{"formula": "bare wurtzite ZnO(10-10)", "case": "etch step *OH + *OH → *O + H2O(g) (H2O forming from OH and a neighbouring OH; once the site has reacted with 2 HCl), 1.34 nm² cell", "xc": "HSE06-D3(BJ)//r²SCAN+rVV10", "remark": "not checked against measurements; the initial surface may have a lower form", "ΔE_rxn (to separated products) [eV]": 2.24, "energy change of the surface reaction up to the adsorbed products, without desorption [eV]": 1.00}